With r2SCAN+rVV10, we obtain for Mg+Ti co-substituted rocksalt GaN (cation-site fractions: 12.5% Mg, 12.5% Ti) (zero stress, one Ga36Mg6Ti6N48 special quasirandom structure (SQS)) (remark: not checked against measurements) a lattice parameter a of 4.230 Å. Calculations on SiBr2* dissociation to SiBr* and Br* on C54-phase TiSi2(131) with mixed Si/Ti termination (indexed with a < b < c) with rev-vdW-DF2 (remark: this method missed its lab check; no saddle, as the path falls straight to the products; a reactant or product has no intact minimum) yield an E_max(proposed path) − E(gas-phase reactant) of -3.67 eV. With r2SCAN+rVV10 on rescaled r2SCAN geometries, we obtain for H migration by the interstitial mechanism in NiAl (space group Pm-3m) (remark: not checked against measurements) a migration energy for three-dimensional diffusion excluding zero-point energy of 0.55 eV and a 3D diffusion barrier with r2SCAN zero-point correction of 0.56 eV. Calculations on a free-standing (101) film of 4 cation layers cut from polar orthorhombic (Pca21) HfO2 (polar axis c, bare) with r2SCAN+rVV10 (remark: the same calculation in HSE06 missed its lab check; the k-mesh can miss a band edge) yield an E_vac − E_VBM(bulk) at the positive polar surface of 5.93 eV and an E_vac − E_VBM(bulk) at the negative polar surface of 7.07 eV. Calculations on scission of surface-bound CCHCHC(C)C into surface-bound CCHCHCC and a carbon adatom on Ru(10-15) with harmonic transition-state theory on r2SCAN+rVV10//rev-vdW-DF2 (remark: the same calculation in rev-vdW-DF2 missed its lab check on barriers) yield a log10 k_fwd (s⁻¹) at 200 °C of 1.9, a log10 k_fwd (s⁻¹) at 300 °C of 3.9, a log10 k_fwd (s⁻¹) at 400 °C of 5.4 and a log10 of the reverse rate constant in s⁻¹ at 300 °C, per site at unit coverages of -6.2. With HSE06 hybrid DFT, we obtain for Au on Si's site next to interstitial H in diamond cubic Si (space group Fd-3m) (charge -1, spin 1/2, about C1 symmetry, nucleus: Si with 3 Si at 2.31 to 2.36 Å, 1 Au at 2.43 Å and 1 H at 2.55 Å, 3.91 Å from the atom with the most spin) an atomic spin population (Voronoi partitioning) of 0.160 electrons, a l = 0 projected spin population in the atom's PAW sphere of 0.009 electrons, a p-orbital spin population in the atom's PAW sphere of 0.062 electrons and an atomic d spin population ρ_d (PAW sphere) of 0.001 electrons. Calculations on the gas-phase reaction Al(hfac)Cl2 → Al(CF3C(O)CHCO)Cl2 + CF3 (hfac: hexafluoroacetylacetonate) with a collision-limit estimate on CCSD(T)//PBE0-D3(BJ) with Lindemann falloff (remark: not checked against measurements) yield a common logarithm of an upper bound to k in s⁻¹ at 300 °C, N2 bath gas at 100 Pa of -15.6. With transition-state theory on r2SCAN+rVV10 with PBEsol's prefactor, we obtain for a single Rh adatom at an In-substituted B-type step of Rh(111), with every second edge atom replaced by In (remark: this method missed its lab check on barriers; the adatom is metastable, as it's lower once it enters or rearranges the surface; the slab's magnetism may be an artefact; the added element's arrangement is assumed) a rate constant k(25 °C) per path for hops along the step's lower edge of 2.7 s⁻¹, a rate constant k(100 °C) per path for hops along the step's lower edge of 660 s⁻¹, a rate constant k(250 °C) per path for hops along the step's lower edge of 360000 s⁻¹ and a rate constant k(400 °C) per path for hops along the step's lower edge of 1.2e+07 s⁻¹. With ωB97M-V//ωB97X-D3(BJ), we obtain for the metathesis reaction Ga(CH3)3 + SiH2Cl2 → Ga(CH3)2Cl + SiH2ClCH3 in the gas phase (remark: not checked against measurements) an enthalpy change from reactants to products at 298 K of -64.0 kJ/mol, a ΔG_rxn (100 °C, 1 bar) of -65.9 kJ/mol, a ΔG_rxn (200 °C, 1 bar) of -66.8 kJ/mol, a ΔG_rxn (300 °C, 1 bar) of -67.6 kJ/mol and a ΔG_rxn (400 °C, 1 bar) of -68.6 kJ/mol. Calculations on gaseous IrFCl2 (name: dichlorofluoroiridium) with CCSD(T)//ωB97X-D3(BJ) (remark: not checked against measurements; a ground state's spin is unsure) yield an adiabatic ionization energy of 9.82 eV. With r2SCAN meta-GGA, we obtain for cleavage on the (100) plane of cubic zirconium nitride (ZrN) (space group Fm-3m) (interlayer spacing 2.29 Å at the cut, mixed Zr/N termination on both faces) a cohesive stress at a rigid separation of 1.4 Å of 8.20 GPa, a cohesive stress at a rigid separation of 1.9 Å of 3.37 GPa, a cohesive stress at a rigid separation of 2.6 Å of 1.86 GPa and a cohesive stress at a rigid separation of 3.6 Å of 1.20 GPa. With ωB97M-V/SMD//B3LYP-D4 with no outer waters, we obtain for the aqueous complexation reaction [Cr(H2O)6]³⁺ + HPO4²⁻ = [Cr(HPO4)(H2O)5]⁺ + H2O (ligand, in any protonation state: phosphate) (remark: this method missed its lab check; the method's mean absolute error on like measurements is 8.1 log units) a binding constant expressed as log10 K at 25 °C of 25.4 and a Δ_rG° at 25 °C of -145.3 kJ/mol. With HSE06 hybrid DFT, we obtain for S incorporated on the N sublattice (S(N)) in β-Si3N4 (space group P63/m) (at the N site with 3 Si neighbors (average distance 1.73 Å), spin moment 0 μB in the +1 charge state and 1 μB in the 0 charge state) (remark: one charge is never the lowest (negative U); from an extrapolated curve; such values missed their lab check) an energy released on relaxing charge state 0 from the equilibrium geometry of charge state +1 to its own of 2.14 eV. Calculations on one H2O molecule in hydrogenated amorphous silicon carbide (a-SiC:H, 42 at.% H, Si40C44H60 cell) (bottleneck aperture in one simulation box, ringed by 9 Si and 9 C atoms, centered 1.53 Å from the closest atom of the empty glass, 1.79 Å H-to-H closest contact) with PBE0-D3(BJ) on r2SCAN+rVV10 geometries (remark: not checked against measurements; the glass is a bond-switching model) yield a percolation barrier for permeation through the glass, measured from the free gas of 0.96 eV and an overall diffusion barrier along the optimal minimum-energy path (MEP) through the glass, referenced to the lowest-energy site of 1.40 eV. With r2SCAN with HSE06 band edges, we obtain for Re incorporated on the Al sublattice (Re(Al)) in wurtzite AlN a minimum stable charge state of -2 e. Calculations on near-interfacial V_O defect with one Cl atom added, a-Al2O3 on a-InGaZnO4 (depth in a-Al2O3 = 0.6 Å, relative to interface 1) with HSE06 hybrid DFT (remark: one site in one model; shallow levels aren't counted) yield a stable charge state q for any E_F in the a-InGaZnO4 gap of 1 e.